DFT results

When Zn2GaNO2 (Cmc21) is calculated with hybrid DFT (HSE06), the cell volume per atom is 11.8 Å3/atom.